Computed values

formula & space group & functional & result \\
\hline
Cd3Hg2Se2Te3 & Cm & HSE06 hybrid DFT & mean distance from Cd to its 4 nearest neighbours 2.788 Å \\
Cd$_2$Hg$_2$S$_3$Se & Pm & GGA-PBEsol & mean distance from Cd to its 4 nearest neighbours 2.546 Å \\
ZnCdHg$_6$Te$_8$ & Pm & r2SCAN meta-GGA & mean distance from Cd to its 4 nearest neighbours 2.829 Å; mean distance from Zn to its 4 nearest neighbours 2.669 Å \\
Gd$_3$Pd$_3$Cd$_2$Sn & Amm2 & GGA-PBEsol & mean distance from Cd to its 4 nearest neighbours 2.820 Å \\